Calculated properties

ordered Rb0.5K0.5TaO3 (R3m) by HSE06 => calculated band gap 3.7 eV
As1 Hg1 Na1 S4 (I-4) by r²SCAN+rVV10 => calculated band gap 1.9 eV
Ba3Be4Si4B4O21 (Pc) by HSE06 => calculated band gap 7.8 eV
AlAsO4 (Cmmm) by HSE06 => calculated band gap 3.6 eV